Compound; Case; Functional; Remark; net Bader charge of the ruthenium atom in the ground state [e]; Final-state partial charge on Ru from Bader analysis, including the charge of the core hole [e]
Ru(0001) (clean surface); "surface Ru atom (bonded to H and 9 Ru; level with the adsorbate-free surface's top heavy atom) beside the adsorbed product of the step Ru(EtCp)2 → Ru(EtCp)* + EtCp*, coverage 0.99 per nm²"; r2SCAN on r2SCAN+rVV10 geometries; the product may have lower forms; 0.01; -0.26